{"compound": "Sr5Cu2O8", "space_group": "I4/mmm", "system": "(110) surface, ending in half a plane of Sr over 4 O, from the bulk band edges", "method": "r²SCAN", "remark": "The ionisation energy lies outside the usual range, so it may be wrong", "E_vac − E_CBM [eV]": 1.1}
{"compound": "PbSnTe2 (10-14)", "space_group": "#160", "system": "top layer Pb, then Te, from the bulk band edges", "method": "HSE06", "E_vac − E_CBM [eV]": 4.0}